First-principles data

formula & system & theory & remark & stable charge with the Fermi level at the VBM of amorphous Al2O3 [e] & stable charge with the Fermi level at the CBM of amorphous Al2O3 [e] \\
\hline
V_O near the a-Al$_2$O$_3$/a-SiO$_2$ interface & within a-SiO$_2$, 3.0 Å beyond interface 2, first shell of 2 Si & TASK & one site in one model; shallow levels aren't counted & 2 & 0.00 \\